Calculated properties

formula  symmetry  system  method  remark  result
triclinic ordered Hf₀.₅Ti₀.₅Se₂  P1̄  -  rVV10  -  atomic volume 24.1 Å^3/atom
MnN  I4/mmm  +1% biaxial strain in the (001) plane  PBEsol+SOC  -  net magnetic moment μ 0.00 μ_B/atom
rhombohedral Al3 As4 Ga2 N1  R3m  -  PBE0-1/3  -  theoretical Eg^dir 1.302 eV
tetragonal Ag3 Au1 Ba2 Pb4  P4̄m2  -  BEEF-vdW  -  E_f -0.30 eV per atom
tetragonal Hf2 Rh1  I4/mmm  -  PBEsol+DMFT  -  largest persistent d-electron local moment in the paramagnet 0.073 μ_B; max. instantaneous d moment 1.221 μ_B; ratio of the quasiparticle effective mass to the band mass 1.048
hexagonal Al1 C1 N1 Nb1  P6̄m2  -  PBEsol  -  DOS within ~0.2 eV of EF 0.443 states/eV per atom
monoclinic Bi1 Li1 O2  P2₁/m  -  HSE06+D3(BJ)  -  theoretical Eg^dir 3.326 eV
rhombohedral Co9 Hf2 Ta1  R3̄m  +0.75% isotropic strain within the (0001) plane  r2SCAN  -  (0001) out-of-plane strain -0.565 %
orthorhombic B3 C5 U4  Pmm2  uniaxial [100] strain of +3.6%  HSE06  -  theoretical VBM–CBM gap 0.00 eV
CrTe2  Pnnm  +0.5% biaxial strain in the (001) plane  r2SCAN  not the ground state  DOS within ~0.2 eV of EF 0.556 states/eV per atom; maximum spin magnetic moment on a single atom 3.158 μ_B; E_strain 0.465 meV per atom; half-trace of the in-plane stress tensor (compression negative) 0.622 GPa
tetragonal Ca4 Cl1 S2 Sb1  I4/mmm  -  PET-OMAD-S (machine-learned potential)  -  C44 20.76 GPa; Poisson's ratio (Hill) 0.213; longitudinal wave speed cL in a polycrystal 4.968 km s⁻¹; vt (polycrystal) 2.998 km s⁻¹; ΘD (elastic) 337.0 K
cubic Ag2 Al1 Ti1  Fm3̄m  -  HISS  -  DOS within ~0.2 eV of EF 0.393 states/eV per atom; avg. Fermi velocity vF 5.568 10⁵ m/s; Hill shear modulus 31.02 GPa; Hill-averaged Young's modulus 86.06 GPa; C11 137.2 GPa; C12 122.3 GPa
tetragonal Ga2 Hf2 Nb1  P4/mbm  -  PBEsol+DMFT  -  largest persistent d-electron local moment in the paramagnet 0.275 μ_B; max. instantaneous d moment 1.789 μ_B; ratio of the quasiparticle effective mass to the band mass 1.113
tetragonal Pb1 Pt2 Pu2  P4/mbm  -  PET-OMat-S (machine-learned potential)  -  E_f -0.77 eV per atom
Ge8SiC7  P3m1  -  LDA  -  DOS within ~0.4 eV of EF 0.235 states/eV per atom
Co5Ni3Pt2  Amm2  +2.25% shear strain between [010] and [001]  HSEsol  -  DOS within ~0.2 eV of EF 0.296 states/eV per atom; spin polarization ratio near the Fermi energy -26.88 %; maximum spin magnetic moment on a single atom 2.251 μ_B
tetragonal Li1 Pt8  I4/mmm  -  MACE-MPA-0 (machine-learned potential)  -  atomic volume 15.2 Å^3/atom
monoclinic Co4 Ge4 Ta1 V3  Pm  -  MACE-MPA-0 (machine-learned potential)  -  softest optical mode frequency at q = 0 (negative if unstable) 72.30 cm^-1
tetragonal Co2 Pt5 Zr1  I4/mmm  -  SevenNet-l3i5 (machine-learned potential)  -  softest optical mode frequency at q = 0 (negative if unstable) 53.14 cm^-1
monoclinic ordered Cd₂Ge₀.₅Si₀.₅O₄  P2/m  -  HSE06@PBE  -  theoretical VBM–CBM gap 2.35 eV
EuAgTeF  P4/nmm  -  PBEsol+SOC  -  maximum spin magnetic moment on a single atom 6.603 μ_B; maximum on-site orbital magnetic moment (absolute value) 0.094 μ_B
cubic Fe1 Nd3 Sn1  Pm3̄m  -  PBEsol+SOC  doubtful  DOS within ~0.2 eV of EF 3.770 states/eV per atom; maximum spin magnetic moment on a single atom 3.039 μ_B; maximum on-site orbital magnetic moment (absolute value) 2.940 μ_B
NbPd3Pt5  Imm2  -  PBEsol  doubtful: the average over energy may be far from the value at the Fermi level itself, and can even change the other way  DOS within ~0.2 eV of EF 0.839 states/eV per atom
CsAlS2  C2/c  -2.25% uniaxial strain along [010]  LDA  -  electron effective mass 0.31 m_e